A Zn atom (bonded to 4 O; 3.34 Å from the defect) at an O vacancy holding one H (charge -1; as H on metal; the missing O was bonded to 2 In and 2 Zn; nearest metals Zn at 1.8 Å, In at 1.8 Å, Zn at 2.3 Å, In at 2.3 Å and Zn at 3.3 Å) in amorphous In-Zn mixed oxide with a molar In-to-Zn ratio of 2:1 was studied in LAK on r²SCAN geometries (remark: such values missed their lab check; a learned potential made the glass; the structure isn't a minimum in HSE06; it may ionize in a larger cell; metals trap two of the electrons, and in HSE06 such forms are almost never as stable as charge +1; the sign means little, as η is near 1), where its ⁶⁷Zn quadrupole coupling C_Q (eQV_zz/h) equals 22.2 MHz.